First-principles data

With rev-vdW-DF2//r2SCAN+rVV10, we obtain for Si$_2$H$_6$ adsorbed on Si$_{0.5}$Ge$_{0.5}$(100) with OH on the Si and H on the Ge of each dimer, on alternate sides of the row (coverage 0.82 per nm², reacted: split into SiH3 (on Si) and SiOH4 (with OH from the surface, unbound), 1 Si-Si bond opened) (remark: not checked against measurements; one random arrangement of the alloy; other products may be lower) a reactive adsorption energy from the gas (negative if exothermic) of -0.82 eV. With r2SCAN + T-matrix and Boltzmann transport, we obtain for P on Zn's site in ZnTe [F-43m] (charge +1, no free-carrier scattering, 1e20 defects/cm³) (remark: this method missed its lab check on dopants that give free carriers; the defect's scattering is probably a little low) a mean phonon-defect scattering rate from the force-constant change alone (0.5 THz) of 1.5 ns⁻¹, a mean phonon-defect scattering rate from the force-constant change alone (1 THz) of 110 ns⁻¹, a mean phonon-defect scattering rate from the force-constant change alone (1.5 THz) of 65 ns⁻¹ and a mean phonon-defect scattering rate from the force-constant change alone (2 THz) of 37 ns⁻¹. With r2SCAN + transition-state theory with r2SCAN vibrations, we obtain for a vacant Si site on the Si-terminated (101) facet of WSi$_2$ in the C11b structure (ideal bulk truncation, energetically most favorable termination) (remark: this method missed its lab check on pure metals' adatoms; this ideal face wouldn't be stable in equilibrium) a log10 of the defect's own diffusion coefficient in cm²/s at 300 °C (across [010]) of -14.2. With GGA-PBEsol, we obtain for Cu-for-Mo substitution at the (114)[1$\bar{1}$0] symmetric tilt grain boundary in MoSi$_2$ with the C11b structure (Γ = 1/0.81 atoms/nm²) (remark: not checked against measurements; the fracture surfaces are metastable) a Rice-Wang change in the work of separation per solute atom (negative if embrittling) (solute at its most stable site on either fracture surface) of -1.70 eV. With GGA-PBEsol, we obtain for scandium- and tungsten-codoped Hf$_{0.5}$Zr$_{0.5}$O$_2$, space group Pbcn (No. 60), cation-site fractions 12.5% Sc and 6.25% W (relaxed lattice parameters and positions (zero stress), one Hf$_{13}$Zr$_{13}$Sc$_4$W$_2$O$_{64}$ SQS, no configurational averaging) (remark: not checked against measurements) a shortest edge of the pseudocubic cell of 4.914 Å, a middle edge of the pseudocubic cell of 5.191 Å and a longest edge of the pseudocubic cell of 5.700 Å. With LDA on r2SCAN+rVV10 geometries, we obtain for a shorted capacitor of polar (Pca21) HfO2 (001) between Mo(110) electrodes (8 cation planes thick, bcc Mo strained to fit the film, abrupt single-domain model, polarization counted from cubic fluorite, with 1/2 O added for each outermost cation at its top interface, polarized away from the top interface) (remark: not checked against measurements) an out-of-plane electric field in the film (negative if it opposes the polarization) of 3.4 MV/cm. With r2SCAN on HSE06 geometries, we obtain for B on Ga's site next to interstitial Ga in wurtzite GaN [P63mc] (charge 0, spin 1/2, about Cs symmetry, nucleus: N with 1 B at 1.32 Å and 2 Ga at 1.88 Å, with the most spin) (remark: in a test radical the isotropic part was over 25% off the all-electron value) an isotropic ¹⁴N hyperfine coupling a of 23.1 MHz and an axial ¹⁴N hyperfine coupling b (A∥ = a + 2b) of 17.0 MHz. Calculations on AlAs [F-43m] (under a constant hydrostatic tension of 2 GPa, in shear on (111) along [11-2], other stresses relaxed, stress and strain counted from the hydrostatic state) with r²SCAN yield a true shear stress (at 21% shear strain) of 5.23 GPa, a true shear stress (at 24.5% shear strain) of 5.73 GPa, a true shear stress (at 28% shear strain) of 6.17 GPa, a true shear stress (at 31.5% shear strain) of 6.57 GPa, a true shear stress (at 35% shear strain) of 6.87 GPa and a true shear stress (at 38.5% shear strain) of 7.07 GPa. Calculations on Al(CH3CH(CH2)CH3)3 adsorbed on Al-terminated θ-CuAl2(001) precovered with 2.7 (Cp) per nm² (supercell area of 1.83 nm²) with rev-vdW-DF2 (remark: this method missed its lab check on clean surfaces; an adsorbed state may be short-lived; it binds differently on the clean surface) yield a change in adsorption energy from the clean surface (positive if weaker) of 0.10 eV. With binary-encounter-Bethe (BEB) theory on G0W0 levels//ωB97X-D3(BJ), we obtain for gaseous As(OEt)2 (name: diethoxoarsenic) (remark: not checked against measurements) an electron-impact ionization rate coefficient (Maxwellian electrons, kT = 2 eV) of 5.4e-16 m³/s, an electron-impact ionization rate coefficient (Maxwellian electrons, kT = 3 eV) of 3.9e-15 m³/s, an electron-impact ionization rate coefficient (Maxwellian electrons, kT = 5 eV) of 2.5e-14 m³/s and an electron-impact ionization rate coefficient (Maxwellian electrons, kT = 10 eV) of 1.3e-13 m³/s. With RPBE on rescaled PBEsol geometries, we obtain for the ledge along [010] on the (100)-oriented surface of Ni [No. 225] (non-reconstructed (401) vicinal slab, 1 ML step height, 6.9 Å terrace width) (remark: such dipoles came out smaller than the few measured ones) a step dipole moment per period (positive if it lowers the work function) of 0.173 D. With ωB97M(2) with measured sublimation enthalpies and rev-vdW-DF2's formation energy of the solid, we obtain for TiI4(g) + Si2Cl6(g) + 5 H2(g) → TiSi2(s) + 6 HCl(g) + 4 HI(g) (remark: the same calculation in ωB97M-V missed its lab check) a reaction enthalpy at 298 K of 6.66 eV. Calculations on the band of the wag of NH2 bonded to Hf and Si (the higher in wavenumber of 2 such; one mode per cell) at the reacting site after the step N-H* + HfCl4 → N-HfCl3* + HCl on α-cristobalite SiO$_2$(101) slab bearing 4.9 NH$_2$ per square nanometer of surface (1.6 nm² surface cell) with GGA-PBEsol (remark: not checked against measurements; one of several forms of this termination; the product may have lower forms; rough, from few k-points) yield an infrared intensity (per cell, summed over both in-plane directions) of 240 km/mol. Calculations on adsorbed CH$_3$NC(CH$_3$)NCH$_2$ on the Al/Cu-terminated (001) facet of the η2 phase of CuAl (lattice parameters a > c > b) with detailed balance with unit sticking on optB88-vdW//rev-vdW-DF2 (remark: the same calculation in rev-vdW-DF2 missed its lab check on binding energies) yield a log10 of the desorption rate constant in s⁻¹ (200 °C) of -19.8, a log10 of the desorption rate constant in s⁻¹ (300 °C) of -12.9 and a log10 of the desorption rate constant in s⁻¹ (400 °C) of -8.1. With HSE, we obtain for interstitial H near the SiO$_2$/Si$_{0.75}$Ge$_{0.25}$(110) interface, with the Si$_{0.75}$Ge$_{0.25}$ strained to Si (amorphous SiO$_2$ layer, 4.3 Å away from interface 1, bonded to 1 silicon atom(s) when the charge is +1 and 1 when it is -1) (remark: one site in one model; its rebonding leaves an atom further out short of a bond; this method missed its lab check) a transition level above valence band of Si0.75Ge0.25 (+1/-1) of 0.42 eV, a transition level below conduction band of Si0.75Ge0.25 (+1/-1) of 0.47 eV, a transition level above valence band of amorphous SiO2 (+1/-1) of 4.24 eV and a transition level below conduction band of amorphous SiO2 (+1/-1) of 3.23 eV. With r²SCAN, we obtain for an O atom (bonded to 2 In, 1 Ga and 1 Zn; 2.79 Å from the defect) at interstitial H (charge -1; as H on metal; nearest metals Ga at 1.6 Å, In at 2.6 Å, Ga at 2.7 Å, Zn at 2.7 Å and Ga at 2.8 Å) in amorphous In-Ga-Zn oxide (In:Ga:Zn = 2:1:1) (remark: such values missed their lab check; a learned potential made the glass; usually not the lowest form at this charge) a quadrupole coupling C_Q of ¹⁷O of -2.06 MHz and a field-gradient asymmetry η of 0.87. With LAK on r2SCAN geometries, we obtain for a Ga atom (neighbours O at 1.84, 1.85 and 1.89 Å; nearest metal Zn at 2.94 Å; 1.62 Å from the defect) with the most spin in its sphere at an O vacancy with one H 3.2 Å away (charge 0; as H on metal; the missing O was bonded to 2 Ga and 1 Zn; the metals nearest to the vacant site are Ga at 1.6 Å, Zn at 1.7 Å, Zn at 2.6 Å, Ga at 3.1 Å and Ga at 3.2 Å) in a-Ga-Zn-O (cation ratio Ga:Zn = 1:1) (remark: a learned potential made the glass; this form is never the stable one in HSE06) a net s spin on the atom (in its PAW sphere) of 0.104 electrons, a net p spin on the atom (in its PAW sphere) of 0.117 electrons and a net d spin on the atom (in its PAW sphere) of 0.005 electrons. With PBEsol ΔSCF on r2SCAN+rVV10 geometries, we obtain for an S atom (in F4S, which has no bond to the surface; bonded to 4 F) of reacted SF6 (split into F4S (with no bond to the surface) and 2 × F (on Si)) on (2×1)-reconstructed Si(100) surface with each dimer atom capped by one F (adsorbed at a surface density of 0.85 × 10¹⁴ per cm²) (remark: not checked against measurements; other products may be lower; less sure, as electrons probably drifted into a level that the hole pulls down; a charge-transfer final state, so the main line may lie higher) a core-level S 2p3/2 binding-energy shift (relative to S bonded to 6 F in gaseous SF6) of -4.41 eV. With r2SCAN+rVV10, we obtain for the removal of one surface atom as WF4(g) on initially bare W(100), after adsorbing 15.0 F per nm² (0.80 nm² cell) (remark: not checked against measurements; an upper bound; r2SCAN+rVV10's magnetism here may be an artefact) a removal energy (at the easiest site found, with any ligands taken from the surface) of 6.04 eV. Calculations on an isolated iridium adatom supported on monolayer hexagonal BN with transition-state theory on HSE06//r2SCAN+rVV10 with r2SCAN+rVV10's prefactor (remark: the same calculation in r2SCAN+rVV10 missed its lab check on barriers; functionals disagree on its spin; only a scale, as the barrier is under 3 kT) yield a rate per path of hopping in the easiest direction (100 °C) of 2.2e+11 s⁻¹, a rate per path of hopping in the easiest direction (250 °C) of 4.6e+11 s⁻¹ and a rate per path of hopping in the easiest direction (400 °C) of 6.9e+11 s⁻¹. With r2SCAN+rVV10, we obtain for the reaction La-O + NH3 → La-NH2 + H-O of one molecule with one La-O bond in glassy La$_2$Si$_2$O$_7$ (at a representative 2.68 Å La–O bond, with the attacked La coordinated by 7 O, and the leaving O by 1 Si and 3 La at 88°, 102° and 105° to that bond) (remark: not checked against measurements; a learned potential made the glass; other bonds change too; the search is unsure in glasses with a metal; includes a lasting rearrangement of the glass) an energy of the molecule beside the bond before it reacts (relative to the free gas and the empty glass) of 0.92 eV. Calculations on a bilayer of α-In2Se3-type In2Te3 (fourfold side up) on α-In2Se3-type In2Te3 (fourfold side down) in AbBcA CaBbC stacking (stacking order: bottom → top, anions: uppercase) with HSE06 on r2SCAN+rVV10 geometries (remark: not checked against measurements; a layer's own planes slip at some shifts, so it may keep its form only by symmetry) yield a calculated band gap of 1.07 eV. With r2SCAN on r2SCAN+rVV10 geometries, we obtain for a Cl atom (in Cl2HSi; bonded to Si; one of 2 alike) of reacted SiH2Cl2 (split into Cl2H2OSi (with OH from the slab, with no bond to the surface) and H (on Ge)) on Ge(100)-(2×1) with every dimer capped by one OH and one H, the OH groups aligned on one side of the row (adsorbed at a surface density of 0.78 × 10¹⁴ per cm²) (remark: other products may be lower) a Bader charge of Cl (ground state) of -0.76 e, a Bader charge of Cl (with the core hole, counting its charge) of 0.03 e and an adsorbate's gain of Bader electrons with the core hole (which overstates the charge transfer) of 0.10. Calculations on the reaction HF(g) → HF(surface, split or whole) on AlN(0001) with F:Al(top) = 3:4 after 1.0 HF per nm² have adsorbed (1.00 nm² supercell) with HSE06//r2SCAN+rVV10 (remark: not checked against measurements; a rebuilt layer, which a real surface needn't reach; the polar slab has an unscreened field) yield a mean reaction energy (from zero up to this coverage) of -1.52 eV. Calculations on an F atom (bonded to C; one of 6 alike) of intact adsorbed hexafluoroacetylacetone (enol) on amorphous Al2O3 with 7.2 OH per nm² (coverage 0.90 per nm²) with r2SCAN ΔSCF on r2SCAN+rVV10 geometries (remark: not checked against measurements; one small patch, and a learned potential made the glass; the surface is metastable, as it has a lower form) yield a core-level F 1s binding-energy shift (relative to F bonded to C in gaseous Hhfac, a mean over 6 such atoms) of -0.81 eV, an initial-state part of the F 1s shift (relative to F bonded to C in gaseous Hhfac, a mean over 6 such atoms) of -0.22 eV and a final-state (screening) part of the F 1s shift (relative to F bonded to C in gaseous Hhfac, a mean over 6 such atoms) of -0.59 eV. With r2SCAN+rVV10, we obtain for the reaction P=O + H2 → P(H)-OH of one molecule with one P=O bond in glassy phosphosilicate network of composition Si$_{32}$P$_4$O$_{74}$ with 0.125 P atoms per Si (at one 1.45 Å bond picked for a low product, with the attacked P bonded to 4 O, and the double bond's O to 1 P, with the molecule beside it, before it reacts) (remark: the glass is a bond-switching model) a Bader charge of the attacked P of 3.77 e, a Bader charge of the double bond's O of -1.46 e, a Bader charge of the molecule's attacking H of -0.03 e and a Bader charge of the transferred H of 0.03 e. Calculations on the gas-phase ion-pair formation e⁻ + Sc(NEtMe)2(OH) → Sc(NEtMe)(OH)⁻ (rearranged) + NEtMe⁺ (rearranged) + e⁻ with r2SCAN-D4//ωB97X-D3(BJ) (remark: not checked against measurements) yield a thermochemical threshold energy at 0 K of 8.38 eV. With r²SCAN, we obtain for the O atom (of those within 4 Å) whose 1s level changes most at an O vacancy holding one H (charge +1) in amorphous indium gallium zinc oxide with an atomic ratio of In:Ga:Zn = 4:1:1 (remark: such values missed their lab check; a learned potential made the glass; some sites include a lasting rearrangement of the glass) a size of the quadrupole coupling C_Q of ¹⁷O (mean over 21 sites) of 3.47 MHz, a size of the quadrupole coupling C_Q of ¹⁷O (lowest of 21 sites) of 0.75 MHz, a size of the quadrupole coupling C_Q of ¹⁷O (highest of 21 sites) of 5.96 MHz, a scatter (1σ) of the size of the quadrupole coupling C_Q of ¹⁷O (over 21 sites) of 1.51 MHz, a size of the quadrupole coupling C_Q of ¹⁷O (mean over the 4 sites where it's bonded to 2 In and 1 Ga) of 4.94 MHz and a size of the quadrupole coupling C_Q of ¹⁷O (mean over the 3 sites where it's bonded to 3 In) of 4.21 MHz. Calculations on a surface Ni atom (bonded to 4 Si, and to Mg of the adsorbate; level with the adsorbate-free surface's top heavy atom) beside adsorbed MgCp2 (with a ligand detached from its metal) on bare NiSi (010) substrate (Pnma axes, b < a, c) (adsorbed at a surface density of 0.89 × 10¹⁴ per cm²) with r2SCAN+rVV10 (remark: the thin slab distorts; the surface is metastable, as it has a lower form; partly dissociated, with a bond stretched by over 18%; at best metastable, as a reacted form is lower) yield a shortest bond length Ni-Si of 2.21 Å, a longest bond length Ni-Si of 2.35 Å and a bond length Ni-Mg (to the adsorbate) of 2.85 Å. With r²SCAN, we obtain for a Ga atom (neighbours O at 1.79, 1.84, 1.84 and 1.89 Å; nearest metal Ga at 3.00 Å; 3.64 Å from the defect) at an O vacancy (charge +2; the missing O was bonded to 1 Ga and 3 Zn; nearest metals Zn at 1.7 Å, Ga at 2.3 Å, Ga at 2.6 Å, Zn at 2.8 Å and Zn at 2.8 Å) in amorphous In-Ga-Zn oxide (In:Ga:Zn = 1:3:6) (remark: such values missed their lab check; a learned potential made the glass; includes a lasting rearrangement of the glass) a quadrupole coupling C_Q of ⁷¹Ga of 15.9 MHz and a field-gradient asymmetry η of 0.21. Calculations on a perovskite cell of 8 SrTiO$_3$ units with co-substitution of 4 Sr by Na and 4 Ti by Ta (stress-free P1 structure, one SQS configuration) with r2SCAN+rVV10 (remark: not checked against measurements) yield a mean bond length of Sr of 2.680 Å, a shortest bond of Sr of 2.522 Å, an effective coordination number of Sr of 10.4, a largest displacement of Sr from its ideal site of 0.20 Å, a mean bond length of Na of 2.611 Å and a shortest bond of Na of 2.429 Å. Calculations on the etch step *GaF + HF(g) → *GaF-F + H (on 1 P) (HF splitting its H-F bond; once the site has reacted with 1 HF) on bare GaP(110) (1.25 nm² cell) with ωB97M-V//r2SCAN+rVV10 (remark: not checked against measurements; other bonds change too; the product isn't quite the equation's) yield a reverse barrier of 1.52 eV.